Computed values

4H-carborundum, substitutional vanadium impurity at the Si site adjacent to a C vacancy defect, 4H polytype, charge -2, spin 1/2, on the hexagonal site of C and the quasi-cubic site of Si, about Cs symmetry, nucleus: V with 3 C at 2.12 to 2.26 Å and 3 Si at 2.49 to 2.59 Å, part of the defect and with the most spin / HSE06 (remark: transition-metal guests' couplings missed their lab check; the orbital term is left out, and may be large) / isotropic ⁵¹V hyperfine coupling constant -95.1 MHz / ⁵¹V anisotropic hyperfine coupling constant b (A∥ = A_iso + 2b) -70.3 MHz